Simulation summary

Within r2SCAN, a (010)-oriented surface of Ni3Cu in C2/m, no. 12 (6.2 Å thin film) is found to have a vacuum work function of 4.49 eV. Within LDA, the (10-11) surface of YTi6Sn4 in R-3m (14.5 Å film) is found to have a vacuum work function of 3.99 eV.